Relaxed structures from a DFT study of these cases:
- N on O's site with added F near the interface of amorphous HfO2 on amorphous In2O3
- N on O's site near the interface of amorphous HfO2 on amorphous In2O3

They can include metastable forms and reference structures, such as a clean host or a free molecule. Learned potentials proposed many of the starting structures, and made any amorphous part.

A periodic cell (Hf40In52NO157, charge +1), relaxed in r2SCAN:
250
Lattice="11 0 0 0 11 0 0 0 26.2338" pbc="T T T"
O 10.878 9.494 0.011
Hf 7.713 8.133 0.231
Hf 5.554 5.493 0.323
O 9.52 7.166 0.296
O 5.82 9.468 0.267
O 10.968 4.572 0.408
O 3.862 6.452 0.53
In 9.823 0.23 0.646
O 1.053 0.847 0.557
In 1.781 5.697 0.62
O 7.722 0.866 0.746
O 2.709 3.684 0.989
O 2.775 9.7 1.105
In 5.718 0.35 1.393
In 0.749 2.906 1.393
In 4.28 8.299 1.402
O 3.776 1.287 1.591
O 6.479 7.185 1.636
O 8.654 9.355 1.674
O 9.889 1.994 1.891
In 10.719 8.345 1.901
In 7.917 2.88 2.043
O 5.577 4.614 2.098
O 1.518 7.288 2.087
In 2.113 0.171 2.442
O 6.094 2.027 2.639
In 4.183 3.085 2.69
O 1.007 4.79 2.876
O 8.238 4.731 3.053
O 0.185 10.213 3.058
O 5.613 10.192 3.241
O 1.36 1.978 3.279
In 7.476 9.212 3.341
In 6.476 5.961 3.446
O 4.247 7.524 3.39
In 10.141 5.362 3.598
O 10.04 7.483 3.75
In 2.356 6.474 3.796
In 10.282 1.46 3.917
O 8.243 2.015 4.098
O 3.498 4.537 4.162
O 7.158 7.596 4.493
O 2.67 10.586 4.489
In 6.33 0.974 4.571
O 4.336 2.025 4.646
In 1.575 3.633 4.638
O 10.43 3.458 4.77
In 4.224 9.078 4.835
In 0.78 9.614 5.023
O 7.881 10.449 4.955
O 2.226 8.08 5.293
O 6.393 5.037 5.408
In 8.273 3.624 5.485
O 1.283 5.615 5.554
In 8.95 7.553 5.641
O 10.712 0.496 5.689
O 9.214 5.523 5.663
In 4.779 3.74 5.812
In 3.19 0.899 6.12
O 6.677 2.421 6.217
O 5.088 10.718 6.163
O 1.828 2.589 6.426
O 10.363 8.921 6.476
O 4.608 7.939 6.616
In 8.991 10.59 6.665
In 10.763 4.949 6.968
In 2.611 6.763 6.997
In 6.002 6.366 7.128
O 4.165 5.223 7.236
O 7.565 7.915 7.182
O 9.63 3.139 7.435
In 0.322 1.633 7.522
O 4.197 2.36 7.474
O 1.88 10.922 7.591
In 5.714 9.367 7.845
In 6.002 1.404 7.879
O 1.552 5.045 8.124
O 7.405 10.798 8.09
O 10.101 6.47 8.271
O 10.129 0.148 8.39
In 2.965 3.651 8.539
In 0.386 9.304 8.538
O 7.275 5.182 8.583
O 1.726 7.72 8.629
In 8.296 7.175 9.033
O 4.72 10.987 9.016
O 5.871 7.686 9.09
In 8.696 3.545 9.343
O 1.5 2.205 9.365
In 2.678 0.4 9.564
O 6.613 2.432 9.61
In 0.678 6.072 9.705
O 9.565 8.893 9.65
O 10.441 4.39 10.034
In 8.647 10.856 9.977
O 4.024 4.269 10.182
In 6.026 4.528 10.171
O 1.346 10.046 10.382
O 9.306 1.858 10.639
In 5.582 0.883 10.868
O 6.662 10.06 10.881
In 0.342 2.88 11.11
O 7.947 7.283 11.102
In 5.727 8.063 11.122
O 3.597 1.143 11.334
O 7.806 4.345 11.329
O 0.429 7.2 11.433
O 1.675 4.822 11.544
O 5.688 5.96 11.699
O 3.625 7.629 11.682
In 9.661 8.295 11.76
In 1.92 8.677 11.789
In 3.651 5.434 12.003
O 9.056 10.293 12.023
In 8.276 2.678 12.443
O 6.732 1.256 12.518
O 0.983 1.647 12.783
In 7.604 5.993 12.762
O 10.244 3.73 12.891
In 3.052 2.243 13.031
In 0.223 5.557 12.962
O 4.493 3.679 13.105
O 6.252 8.426 13.143
In 7.17 10.297 13.164
O 0.438 9.173 13.293
O 9.5 6.9 13.42
In 10.309 10.929 13.521
N 3.833 9.496 13.897
O 9.269 1.645 14.012
O 7.241 3.573 14.22
O 3.999 6.004 14.179
O 1.593 4.041 14.265
Hf 0.174 2.69 14.593
O 6.584 6.12 14.599
Hf 4.902 7.891 14.64
O 8.937 9.466 14.606
O 0.815 6.512 14.749
In 2.147 10.452 14.653
O 3.473 1.176 14.751
Hf 5.393 4.316 14.819
O 6.937 0.359 15.12
O 0.474 0.569 15.176
Hf 10.482 8.048 15.16
O 4.221 9.774 15.444
Hf 2.462 5.564 15.549
Hf 7.981 2.213 15.616
O 9.713 3.627 15.674
O 1.27 8.896 15.745
O 6.48 8.464 15.815
O 3.623 3.902 15.964
Hf 4.958 0.71 16.104
O 5.921 2.595 16.237
O 9.24 6.495 16.251
O 3.404 7.288 16.32
Hf 7.238 6.8 16.55
Hf 8.068 10.042 16.476
O 9.156 0.801 16.582
O 0.929 2.472 16.605
O 5.76 5.335 16.752
O 10.012 9.251 16.88
Hf 9.43 4.698 17.318
Hf 0.128 0.781 17.396
O 1.767 5.077 17.387
O 6.185 10.65 17.428
O 8.062 3.201 17.493
Hf 2.175 8.417 17.461
O 3.679 1.049 17.593
Hf 2.594 3.141 17.64
O 7.857 8.328 17.851
O 1.471 10.35 17.923
Hf 6.272 3.956 18.044
O 0.583 7.413 18.125
O 7.709 5.575 18.301
O 4.44 3.337 18.565
O 10.645 4.405 18.801
Hf 9.873 8.605 18.84
O 8.466 10.395 18.774
O 1.538 1.667 18.931
O 10.113 1.529 19.039
O 3.229 9.042 19.129
Hf 6.556 9.671 19.114
Hf 2.947 0.131 19.361
Hf 1.206 5.795 19.415
O 5.847 7.823 19.375
O 3.118 6.338 19.524
O 2.168 3.886 19.638
O 9.076 7.16 19.941
O 4.971 10.69 19.942
Hf 0.269 2.887 20.143
O 6.128 4.458 20.098
Hf 7.149 6.391 20.254
O 10.456 9.878 20.275
Hf 8.953 0.572 20.426
Hf 4.114 3.609 20.54
Hf 4.034 7.684 20.513
O 7.211 1.778 20.59
O 0.523 7.405 20.656
O 3.668 1.661 20.806
O 7.214 10.21 21.047
O 0.302 4.877 21.189
O 1.927 10.713 21.197
O 9.603 2.445 21.34
O 8.444 5.1 21.302
O 5.47 6.654 21.517
Hf 5.653 0.738 21.566
Hf 0.845 9.078 21.749
Hf 7.46 3.46 21.843
Hf 9.913 6.497 21.861
O 1.112 2.435 21.991
O 3.219 4.698 21.965
O 7.803 7.556 22.01
O 2.79 8.051 22.05
O 5.388 2.813 22.163
O 9.326 0.096 22.384
O 10.012 8.491 22.654
O 4.262 10.885 22.732
Hf 2.493 1.031 22.811
Hf 8.056 9.53 22.887
Hf 1.341 4.411 23.027
O 6.463 4.77 23.187
O 0.664 6.425 23.205
Hf 10.245 1.745 23.291
Hf 6.483 6.789 23.4
O 6.787 0.304 23.501
O 8.23 2.762 23.522
Hf 4.446 4.382 23.619
O 6.162 8.82 23.637
O 0.829 0.553 23.815
O 3 2.801 23.804
O 1.155 9.002 23.832
O 9.225 6.251 23.914
O 10.777 3.614 24.005
O 4.57 6.419 23.993
Hf 2.621 7.284 24.021
O 2.517 5.202 24.497
Hf 5.028 10.281 24.548
Hf 10.469 7.848 24.706
O 8.576 8.99 24.805
O 3.149 0.424 24.862
O 3.518 8.898 24.925
O 9.367 1.091 25.023
Hf 7.44 1.748 25.108
In 9.402 4.692 25.304
O 6.9 6.542 25.427
O 4.986 3.873 25.512
Hf 1.776 10.097 25.545
O 5.491 1.115 25.576
O 1.267 7.328 25.614
In 3.545 2.24 25.873
O 7.842 3.569 26.182

A periodic cell (Hf40In52NO157, charge +2, net moment 1 μB), relaxed in r2SCAN:
250
Lattice="11 0 0 0 11 0 0 0 26.2338" pbc="T T T"
O 10.88 9.499 0.014
Hf 7.705 8.148 0.239
Hf 5.501 5.527 0.305
O 9.511 7.184 0.316
O 5.818 9.486 0.258
O 10.939 4.583 0.433
O 1.054 0.854 0.544
O 3.816 6.489 0.543
In 9.811 0.229 0.646
O 7.713 0.87 0.744
In 1.744 5.721 0.699
O 2.695 3.702 0.983
O 2.782 9.72 1.104
In 5.707 0.367 1.383
In 0.745 2.9 1.362
In 4.283 8.323 1.429
O 3.769 1.307 1.58
O 6.442 7.231 1.645
O 8.647 9.375 1.676
O 9.887 2.001 1.87
In 10.704 8.375 1.915
In 7.913 2.883 2.029
O 5.548 4.646 2.078
O 1.511 7.35 2.125
In 2.113 0.188 2.437
O 6.082 2.052 2.626
In 4.169 3.108 2.679
O 1.01 4.846 2.872
O 8.198 4.718 3.104
O 0.174 10.248 3.064
O 5.595 10.2 3.223
O 1.361 2.004 3.263
In 7.455 9.214 3.331
In 6.42 5.988 3.442
O 4.243 7.526 3.418
In 10.122 5.382 3.576
O 10.003 7.495 3.742
In 2.342 6.505 3.826
In 10.286 1.466 3.894
O 8.244 1.996 4.072
O 3.487 4.554 4.163
In 6.322 0.983 4.545
O 7.129 7.608 4.497
O 2.672 10.594 4.47
O 4.328 2.038 4.63
In 1.561 3.657 4.626
O 10.417 3.478 4.733
In 4.221 9.089 4.85
O 7.857 10.445 4.95
In 0.784 9.644 5.027
O 2.218 8.106 5.332
In 8.248 3.656 5.402
O 6.363 5.059 5.4
O 1.279 5.633 5.571
In 8.928 7.566 5.631
O 10.71 0.516 5.678
O 9.204 5.537 5.664
In 4.761 3.752 5.803
In 3.184 0.921 6.088
O 5.091 10.732 6.149
O 6.674 2.446 6.18
O 1.825 2.62 6.42
O 10.349 8.934 6.466
O 4.6 7.945 6.638
In 8.984 10.621 6.636
In 10.748 4.959 6.964
In 2.599 6.777 7.027
In 5.994 6.365 7.117
O 7.551 7.918 7.181
O 4.154 5.227 7.255
O 9.649 3.136 7.427
In 0.323 1.642 7.509
O 4.195 2.363 7.465
O 1.878 10.937 7.534
In 6.006 1.403 7.825
In 5.74 9.361 7.829
O 1.537 5.061 8.136
O 7.408 10.806 8.076
O 10.079 6.476 8.283
O 10.122 0.147 8.37
In 2.96 3.666 8.518
In 0.342 9.29 8.491
O 7.264 5.181 8.586
O 1.713 7.729 8.681
In 8.263 7.17 9.043
O 4.732 10.98 8.978
O 5.892 7.683 9.103
In 8.692 3.521 9.312
O 1.517 2.211 9.365
In 2.688 0.403 9.494
O 6.625 2.425 9.569
In 0.64 6.062 9.716
O 9.536 8.878 9.658
O 10.42 4.377 10.039
In 8.659 10.848 9.958
O 4.022 4.197 10.207
In 6.016 4.517 10.158
O 1.294 10.1 10.28
O 9.315 1.838 10.638
In 5.607 0.866 10.798
O 6.686 10.049 10.872
In 0.354 2.888 11.107
O 7.911 7.257 11.149
In 5.719 8.038 11.129
O 3.619 0.979 11.338
O 7.799 4.313 11.306
O 0.39 7.213 11.446
O 1.664 4.846 11.541
O 3.605 7.609 11.643
In 1.911 8.674 11.578
O 5.687 5.936 11.729
In 9.617 8.274 11.763
In 3.645 5.415 11.992
O 9.049 10.271 12.034
In 8.284 2.654 12.418
O 6.689 1.285 12.493
O 1.042 1.703 12.797
In 7.649 5.885 12.765
O 10.24 3.747 12.891
In 3.118 2.165 12.966
In 0.248 5.571 12.991
O 4.484 3.645 13.107
In 7.164 10.344 13.134
O 6.078 8.574 13.153
O 0.67 9.364 13.212
O 9.513 6.902 13.451
In 10.278 10.903 13.544
O 9.271 1.644 13.989
O 7.256 3.592 14.205
O 4.03 5.953 14.196
N 3.723 9.325 14.176
O 1.555 4.116 14.307
Hf 0.184 2.713 14.582
O 6.598 6.136 14.586
O 9.02 9.435 14.617
In 2.033 10.483 14.567
O 3.517 1.055 14.683
Hf 5.044 7.744 14.693
Hf 5.391 4.288 14.814
O 0.861 6.569 14.755
O 6.975 0.337 15.101
O 0.433 0.611 15.186
Hf 10.479 8.006 15.248
O 4.423 9.709 15.301
Hf 8 2.199 15.604
Hf 2.479 5.575 15.563
O 9.703 3.602 15.68
O 6.609 8.424 15.811
O 1.268 8.934 15.768
O 3.632 3.883 15.961
Hf 4.981 0.721 16.105
O 5.926 2.571 16.207
O 9.29 6.452 16.283
O 3.441 7.331 16.315
Hf 8.09 10.024 16.497
O 9.163 0.79 16.58
O 0.944 2.49 16.605
Hf 7.312 6.77 16.612
O 5.799 5.322 16.744
O 10.001 9.207 16.921
Hf 9.441 4.64 17.349
Hf 0.142 0.797 17.407
O 1.8 5.089 17.398
O 6.181 10.611 17.398
O 8.05 3.162 17.501
Hf 2.169 8.419 17.485
O 3.667 1.003 17.55
Hf 2.598 3.149 17.648
O 7.866 8.296 17.9
O 1.437 10.334 17.973
Hf 6.279 3.945 18.063
O 0.584 7.396 18.116
O 7.739 5.539 18.33
O 4.457 3.287 18.564
O 10.675 4.386 18.804
O 8.462 10.394 18.767
O 1.557 1.672 18.925
Hf 9.899 8.593 18.897
O 10.124 1.532 19.038
O 3.242 9.043 19.132
Hf 6.554 9.667 19.122
Hf 2.949 0.125 19.379
Hf 1.217 5.795 19.431
O 5.845 7.822 19.398
O 3.118 6.354 19.526
O 2.186 3.889 19.641
O 4.981 10.709 19.926
O 9.076 7.151 19.966
O 6.114 4.468 20.096
Hf 0.286 2.879 20.16
Hf 7.144 6.395 20.288
O 10.443 9.892 20.31
Hf 8.954 0.572 20.429
Hf 4.121 3.597 20.546
Hf 4.033 7.684 20.54
O 7.214 1.781 20.589
O 0.511 7.428 20.641
O 3.662 1.653 20.817
O 7.216 10.205 21.044
O 0.311 4.879 21.187
O 1.93 10.701 21.195
O 9.615 2.438 21.34
O 8.447 5.092 21.311
O 5.464 6.658 21.544
Hf 5.66 0.735 21.574
Hf 0.848 9.076 21.78
Hf 7.465 3.455 21.854
Hf 9.912 6.494 21.879
O 1.122 2.433 21.995
O 3.23 4.698 21.957
O 7.802 7.549 22.022
O 2.781 8.039 22.071
O 5.394 2.807 22.163
O 9.312 0.103 22.39
O 10.008 8.49 22.668
O 4.263 10.87 22.722
Hf 2.505 1.029 22.814
Hf 8.054 9.532 22.895
Hf 1.348 4.411 23.032
O 6.466 4.77 23.185
O 0.658 6.421 23.204
Hf 10.25 1.737 23.296
Hf 6.498 6.786 23.431
O 6.784 0.304 23.492
O 8.242 2.765 23.526
Hf 4.448 4.386 23.619
O 6.162 8.817 23.64
O 0.832 0.534 23.8
O 3.005 2.802 23.8
O 9.211 6.251 23.925
O 1.151 8.986 23.856
O 10.789 3.607 24.014
O 4.589 6.413 24.046
Hf 2.618 7.276 24.056
O 2.529 5.198 24.48
Hf 5.025 10.278 24.552
Hf 10.462 7.848 24.727
O 8.569 8.994 24.812
O 3.151 0.431 24.853
O 3.513 8.904 24.932
O 9.366 1.081 25.02
Hf 7.439 1.747 25.109
In 9.399 4.68 25.299
O 4.981 3.88 25.515
O 6.906 6.54 25.452
Hf 1.776 10.111 25.548
O 5.487 1.123 25.564
O 1.248 7.297 25.628
In 3.543 2.252 25.868
O 7.85 3.556 26.177

A periodic cell (Hf40In52NO157, charge +2, net moment 1 μB), relaxed in r2SCAN:
250
Lattice="11 0 0 0 11 0 0 0 26.2338" pbc="T T T"
O 10.877 9.464 0.016
Hf 7.713 8.123 0.207
Hf 5.548 5.48 0.326
O 9.519 7.157 0.31
O 5.838 9.472 0.253
O 10.961 4.535 0.441
O 1.063 0.779 0.549
In 1.824 5.611 0.51
In 9.788 0.184 0.62
O 3.86 6.442 0.573
O 7.718 0.856 0.724
O 2.694 3.634 0.981
O 2.708 9.564 1.181
In 0.738 2.796 1.262
In 5.741 0.342 1.384
In 4.364 8.299 1.414
O 3.781 1.239 1.582
O 6.458 7.212 1.649
O 8.631 9.359 1.67
O 9.883 1.948 1.858
In 10.646 8.368 1.908
In 7.924 2.884 2.029
O 5.562 4.605 2.105
O 1.46 7.205 2.095
In 2.119 0.153 2.449
O 6.103 2.018 2.63
In 4.178 3.054 2.686
O 1.063 5.078 2.856
O 8.239 4.77 2.967
O 0.191 10.207 3.061
O 1.377 2.045 3.208
O 5.598 10.168 3.22
In 7.46 9.188 3.346
In 6.487 5.946 3.445
O 4.245 7.539 3.415
In 10.11 5.402 3.572
O 10.016 7.513 3.753
In 10.292 1.472 3.883
In 2.437 6.487 3.875
O 8.255 2.055 4.096
O 3.493 4.519 4.161
O 7.156 7.578 4.509
O 2.654 10.599 4.49
In 6.332 0.979 4.564
O 4.34 2.019 4.638
O 10.462 3.504 4.616
In 1.575 3.658 4.632
In 4.225 9.099 4.862
O 7.873 10.466 4.926
In 0.771 9.631 5.046
O 2.225 8.096 5.313
O 6.409 5.019 5.407
In 8.287 3.615 5.519
O 1.302 5.612 5.588
O 10.689 0.515 5.667
O 9.237 5.513 5.65
In 8.937 7.542 5.678
In 4.787 3.73 5.816
In 3.182 0.903 6.123
O 6.677 2.403 6.221
O 5.077 10.711 6.16
O 1.802 2.584 6.399
O 10.336 8.933 6.474
O 4.599 7.933 6.645
In 8.963 10.607 6.651
In 10.764 4.983 7.009
In 2.622 6.772 7.039
In 6.003 6.355 7.135
O 4.172 5.216 7.236
O 7.547 7.902 7.205
O 9.623 3.148 7.371
In 0.32 1.611 7.519
O 4.183 2.359 7.462
O 1.863 10.914 7.57
In 5.981 1.389 7.879
In 5.705 9.352 7.881
O 1.563 5.054 8.144
O 7.385 10.787 8.082
O 10.058 6.494 8.298
O 10.101 0.135 8.379
In 2.958 3.639 8.55
O 7.263 5.182 8.598
O 1.683 7.723 8.629
In 0.317 9.276 8.554
O 4.699 10.975 9.012
In 8.238 7.184 9.104
O 5.888 7.679 9.142
O 1.497 2.184 9.345
In 8.667 3.52 9.313
In 2.651 0.362 9.561
O 6.594 2.431 9.597
In 0.662 6.059 9.721
O 9.511 8.878 9.696
O 10.439 4.34 9.957
In 8.616 10.841 9.99
O 4.017 4.24 10.195
In 6.011 4.534 10.188
O 1.278 10.043 10.375
O 9.287 1.843 10.606
In 5.563 0.883 10.871
O 6.656 10.068 10.886
In 0.33 2.855 11.086
O 7.85 7.319 11.217
In 5.695 8.063 11.19
O 3.573 1.108 11.329
O 7.805 4.323 11.305
O 0.365 7.17 11.429
O 3.526 7.532 11.408
O 1.638 4.792 11.526
O 5.667 5.948 11.751
In 9.602 8.288 11.831
In 1.837 8.672 11.784
In 3.619 5.397 12.011
O 9.021 10.327 12.052
In 8.286 2.65 12.42
O 6.698 1.301 12.524
O 0.954 1.601 12.754
In 7.592 5.861 12.814
O 10.23 3.686 12.862
In 0.178 5.527 12.939
In 3.027 2.216 13.028
O 4.468 3.658 13.115
O 5.756 8.801 13.211
In 7.165 10.354 13.195
O 0.202 9.024 13.279
O 9.437 6.798 13.43
N 3.177 8.858 13.512
In 10.36 10.914 13.505
O 9.25 1.611 14.011
O 7.258 3.686 14.207
O 1.608 3.946 14.222
O 3.928 6.004 14.164
O 3.672 0.974 14.569
Hf 0.154 2.651 14.585
O 6.467 6.255 14.582
O 8.839 9.414 14.622
Hf 5.355 4.329 14.821
O 0.75 6.42 14.751
Hf 4.753 7.917 14.794
In 2.292 10.41 14.808
O 6.92 0.367 15.142
O 0.54 0.536 15.146
Hf 10.455 8.021 15.128
Hf 2.404 5.494 15.532
Hf 7.962 2.235 15.603
O 9.72 3.632 15.656
O 1.258 8.809 15.669
O 3.599 3.853 15.941
O 6.37 8.504 15.88
O 3.955 9.703 15.987
Hf 4.968 0.606 16.177
O 5.921 2.603 16.222
O 9.212 6.498 16.245
O 3.403 7.152 16.343
Hf 7.214 6.832 16.538
Hf 8.096 10.062 16.484
O 9.164 0.828 16.563
O 0.926 2.449 16.594
O 5.762 5.337 16.73
O 10.052 9.288 16.867
Hf 9.431 4.706 17.303
Hf 0.124 0.776 17.395
O 1.753 5.047 17.389
Hf 2.301 8.496 17.376
O 8.071 3.207 17.479
O 6.275 10.722 17.487
O 3.687 1.138 17.604
Hf 2.597 3.109 17.658
O 7.882 8.343 17.826
O 1.544 10.395 17.837
Hf 6.277 3.96 18.023
O 0.696 7.473 18.121
O 7.699 5.587 18.282
O 4.433 3.41 18.558
O 10.638 4.432 18.804
Hf 9.945 8.599 18.823
O 8.52 10.375 18.793
O 1.526 1.653 18.944
O 10.108 1.547 19.035
Hf 6.602 9.657 19.128
O 3.2 9.021 19.171
Hf 2.953 0.13 19.361
Hf 1.24 5.81 19.381
O 5.862 7.815 19.372
O 2.159 3.873 19.645
O 3.178 6.251 19.591
O 9.098 7.169 19.924
O 4.983 10.681 19.919
Hf 0.266 2.905 20.137
O 6.157 4.448 20.097
Hf 7.172 6.383 20.238
O 10.524 9.879 20.254
Hf 8.971 0.573 20.421
Hf 4.116 3.644 20.53
Hf 4.054 7.663 20.517
O 7.228 1.768 20.592
O 0.543 7.4 20.654
O 3.699 1.675 20.775
O 7.222 10.205 21.049
O 0.315 4.884 21.196
O 1.961 10.716 21.199
O 9.611 2.453 21.344
O 8.459 5.104 21.302
Hf 5.647 0.747 21.535
O 5.499 6.639 21.525
Hf 0.871 9.073 21.74
Hf 7.477 3.458 21.832
Hf 9.934 6.499 21.845
O 1.119 2.435 21.994
O 3.223 4.691 21.999
O 7.827 7.556 22.008
O 2.814 8.04 22.062
O 5.398 2.821 22.157
O 9.347 0.087 22.372
O 10.038 8.489 22.652
O 4.277 10.896 22.731
Hf 2.493 1.024 22.816
Hf 8.071 9.525 22.881
Hf 1.346 4.407 23.021
O 6.487 4.752 23.207
O 0.676 6.421 23.222
Hf 10.259 1.74 23.281
Hf 6.506 6.772 23.391
O 6.806 0.291 23.505
O 8.25 2.762 23.519
Hf 4.474 4.356 23.618
O 6.18 8.801 23.645
O 0.835 0.54 23.806
O 3.025 2.778 23.817
O 1.177 8.985 23.84
O 9.235 6.243 23.919
O 10.803 3.6 24.03
O 4.585 6.392 24.005
Hf 2.646 7.274 24.018
O 2.511 5.186 24.53
Hf 5.044 10.273 24.531
Hf 10.485 7.829 24.7
O 8.597 8.983 24.805
O 3.15 0.377 24.883
O 3.544 8.87 24.947
O 9.378 1.083 25.015
Hf 7.448 1.735 25.084
In 9.401 4.671 25.297
O 6.902 6.529 25.438
O 4.982 3.863 25.528
O 5.495 1.109 25.562
O 1.288 7.326 25.635
Hf 1.795 10.035 25.563
In 3.575 2.205 25.862
O 7.842 3.557 26.175

A periodic cell (Hf40In52NO157, charge +3), relaxed in r2SCAN:
250
Lattice="11 0 0 0 11 0 0 0 26.2338" pbc="T T T"
O 10.872 9.524 0.008
Hf 7.69 8.18 0.24
O 5.802 9.509 0.248
Hf 5.532 5.55 0.33
O 9.492 7.205 0.294
O 10.945 4.606 0.445
O 1.041 0.874 0.539
O 3.833 6.514 0.483
In 9.798 0.258 0.631
O 7.702 0.901 0.732
In 1.744 5.75 0.702
O 2.688 3.74 0.973
O 2.776 9.75 1.09
In 5.691 0.394 1.381
In 0.745 2.922 1.376
In 4.261 8.336 1.417
O 3.749 1.337 1.569
O 6.458 7.226 1.634
O 8.646 9.405 1.668
O 9.885 2.019 1.86
In 10.697 8.401 1.931
In 7.913 2.903 2.04
O 5.516 4.67 2.095
O 1.514 7.378 2.116
In 2.108 0.205 2.441
O 6.069 2.081 2.61
In 4.144 3.126 2.689
O 1.01 4.877 2.89
O 8.182 4.731 3.113
O 0.175 10.259 3.089
O 5.604 10.208 3.2
O 1.362 2.022 3.269
In 7.463 9.22 3.329
O 4.227 7.527 3.391
In 6.409 5.992 3.457
In 10.108 5.382 3.587
O 9.944 7.489 3.714
In 2.318 6.515 3.837
In 10.278 1.45 3.879
O 8.238 1.984 4.05
O 3.464 4.56 4.185
O 2.691 10.587 4.442
In 6.323 0.985 4.513
O 7.089 7.626 4.5
O 4.325 2.04 4.611
O 10.392 3.468 4.694
In 1.529 3.677 4.654
In 4.219 9.078 4.834
O 7.853 10.439 4.957
In 0.807 9.68 5.08
O 2.206 8.104 5.337
In 8.266 3.634 5.416
O 6.357 5.05 5.403
O 1.239 5.64 5.606
In 8.896 7.556 5.618
O 10.68 0.514 5.677
O 9.205 5.532 5.698
In 4.758 3.741 5.802
In 3.184 0.931 6.049
O 5.119 10.727 6.119
O 6.674 2.432 6.153
O 1.809 2.637 6.44
O 10.329 8.905 6.459
O 4.584 7.914 6.602
In 8.964 10.597 6.649
In 10.716 4.987 7.049
In 2.575 6.757 7.044
In 5.962 6.33 7.115
O 7.532 7.896 7.182
O 4.121 5.195 7.266
O 4.194 2.332 7.445
O 9.623 3.116 7.401
O 1.883 10.921 7.422
In 0.31 1.604 7.502
In 5.994 1.322 7.742
In 5.748 9.306 7.78
O 7.413 10.749 8.142
O 1.504 5.059 8.191
O 10.131 0.074 8.359
O 10.059 6.525 8.374
In 2.907 3.616 8.471
In 0.234 9.143 8.499
O 7.209 5.14 8.574
O 1.701 7.689 8.712
O 4.731 10.891 8.909
In 8.171 7.125 9.064
O 5.838 7.634 9.068
O 1.501 2.153 9.343
In 8.646 3.442 9.287
In 2.662 0.32 9.391
O 6.589 2.359 9.479
O 9.445 8.832 9.734
In 0.622 6.037 9.814
O 10.391 4.309 9.983
In 8.734 10.795 10.003
In 5.926 4.414 10.101
O 3.931 4.088 10.222
O 1.23 10.068 10.169
O 9.302 1.743 10.612
In 5.615 0.787 10.677
O 6.558 9.911 11.042
In 0.387 2.898 11.103
In 5.597 7.938 11.103
O 3.637 0.807 11.231
O 7.727 4.168 11.207
O 7.698 7.229 11.158
O 0.343 7.274 11.517
O 3.552 7.541 11.534
In 1.905 8.698 11.507
O 1.561 4.891 11.586
O 5.602 5.834 11.716
In 9.458 8.111 11.816
In 3.562 5.375 11.986
O 8.991 10.108 12.237
O 6.622 1.351 12.395
In 8.349 2.575 12.391
In 7.551 5.658 12.7
O 1.162 1.813 12.774
In 3.223 2.003 12.824
O 10.216 3.635 12.863
O 4.378 3.631 13.116
In 0.128 5.561 13.108
In 7.038 10.45 13.094
O 1.09 9.636 13.161
O 9.315 6.595 13.283
O 5.502 8.899 13.436
In 10.349 10.627 13.74
O 9.303 1.444 13.94
N 4.173 9.141 13.994
O 7.239 3.604 14.126
O 3.98 5.941 14.25
O 1.357 4.215 14.402
Hf 0.209 2.577 14.544
O 6.579 6.195 14.538
O 3.65 0.942 14.555
In 2.284 10.348 14.68
Hf 5.342 4.242 14.78
O 0.832 6.737 14.803
O 9.363 9.166 14.951
O 7.044 0.191 15.067
Hf 4.982 7.573 15.128
O 0.581 0.529 15.226
O 4.44 9.649 15.39
Hf 7.99 2.097 15.521
Hf 2.375 5.574 15.537
O 9.645 3.362 15.6
O 3.575 3.878 15.948
Hf 10.644 7.933 15.978
O 1.512 8.942 16.016
Hf 4.993 0.669 16.093
O 5.885 2.524 16.077
O 9.494 6 16.126
O 6.608 8.301 16.166
Hf 7.562 6.602 16.434
O 3.497 7.228 16.486
O 9.15 0.788 16.589
O 0.902 2.483 16.615
Hf 8.226 9.979 16.627
O 5.827 5.309 16.659
Hf 9.481 4.372 17.292
O 8.815 8.023 17.318
O 10.354 9.769 17.277
O 1.706 5.087 17.373
O 6.256 10.671 17.391
Hf 0.2 0.658 17.453
O 3.597 0.985 17.451
O 7.958 3.045 17.453
Hf 2.561 3.162 17.599
Hf 2.399 8.402 17.754
Hf 6.259 3.94 18.009
O 0.538 7.432 17.953
O 7.799 5.494 18.222
O 1.588 10.229 18.326
O 4.446 3.249 18.549
O 10.655 4.354 18.834
O 8.298 10.113 18.843
O 1.583 1.717 18.947
O 10.124 1.479 19.027
Hf 10.065 8.651 19.04
O 3.809 9.234 19.137
Hf 6.281 9.828 19.186
O 2.9 6.787 19.268
O 6.045 7.858 19.3
Hf 3.01 0.274 19.449
Hf 1.129 5.796 19.353
O 2.216 4.015 19.602
O 5.059 0.231 19.881
O 9.054 7.212 19.941
O 6.128 4.502 20.023
Hf 0.278 2.881 20.158
Hf 7.188 6.408 20.213
Hf 8.907 0.582 20.433
O 10.423 10.034 20.433
Hf 4.125 3.637 20.528
O 0.464 7.597 20.503
Hf 4.069 7.706 20.54
O 7.243 1.857 20.633
O 3.524 1.797 20.949
O 0.313 4.966 21.145
O 7.093 10.274 21.091
O 1.981 10.723 21.21
O 9.622 2.462 21.312
O 8.485 5.142 21.294
O 5.484 6.672 21.442
Hf 5.701 0.87 21.695
Hf 0.855 9.158 21.813
Hf 7.491 3.531 21.857
O 3.247 4.81 21.889
Hf 9.894 6.572 21.88
O 1.097 2.509 22.003
O 7.8 7.591 22.018
O 2.791 8.088 21.994
O 5.406 2.905 22.165
O 9.215 0.194 22.404
O 9.997 8.562 22.676
O 4.263 10.921 22.715
Hf 2.5 1.098 22.82
Hf 8.027 9.58 22.902
Hf 1.341 4.477 22.989
O 0.699 6.526 23.101
O 6.468 4.849 23.161
Hf 10.234 1.806 23.291
Hf 6.474 6.851 23.405
O 6.773 0.369 23.547
O 8.233 2.825 23.526
Hf 4.438 4.461 23.595
O 6.13 8.881 23.608
O 0.795 0.569 23.751
O 3.01 2.875 23.773
O 9.259 6.298 23.915
O 4.551 6.501 23.924
O 1.162 9.035 23.86
O 10.778 3.697 23.981
Hf 2.597 7.324 24.039
O 2.523 5.253 24.437
Hf 5.005 10.321 24.565
Hf 10.448 7.911 24.735
O 3.129 0.497 24.841
O 8.543 9.044 24.812
O 3.496 8.954 24.92
O 9.368 1.168 25.029
Hf 7.43 1.815 25.129
In 9.406 4.746 25.323
O 6.878 6.598 25.412
O 4.986 3.949 25.48
O 5.468 1.18 25.575
O 1.222 7.293 25.601
Hf 1.77 10.171 25.559
In 3.556 2.315 25.861
O 7.831 3.63 26.191
